According to r²SCAN, the (110) face of V8Al (No. 139) (thickness t = 6.3 Å) has an electronic DOS in a window of about ±0.2 eV centered on the Fermi energy of 1.762 states/eV per atom. At the PBEsol level, the (100) face of RhCuSe4 (No. 10) (thickness t = 14.4 Å) shows an electronic DOS in a window of about ±0.2 eV centered on the Fermi energy of 0.422 states/eV per atom. At the r²SCAN level, the (10-10) face of Zr6GeSb2 (No. 189) (thickness t = 13.0 Å) shows an electronic DOS in a window of about ±0.2 eV centered on the Fermi energy of 0.801 states/eV per atom. At the SOGGA level, the (100) face of Ir2CuO6 (No. 136) (thickness t = 6.7 Å) shows an electronic DOS in a window of about ±0.2 eV centered on the Fermi energy of 0.613 states/eV per atom. At the PBEsol level, the (110) surface of AgCu4 (P4/mmm) (7.6 Å film) shows an electronic DOS in a window of about ±0.2 eV centered on the Fermi energy of 0.328 states/eV per atom. At the PBEsol level, Nb3Ru (No. 63) shows an electronic DOS in a window of about ±0.2 eV centered on the Fermi energy of 0.610 states/eV per atom. At the r2SCAN-L level, ScPdNiGa (No. 216) shows an electronic DOS in a window of about ±0.2 eV centered on the Fermi energy of 0.551 states/eV per atom and a mean Fermi speed of 5.352 10⁵ m/s. According to r²SCAN, a (110)-oriented film of Fe5WSi4 (~8 Å thick, indexed on the ordered crystal's axes, outermost Fe replaced by Co) has an electronic DOS in a window of about ±0.2 eV centered on the Fermi energy of 0.527 states/eV per atom.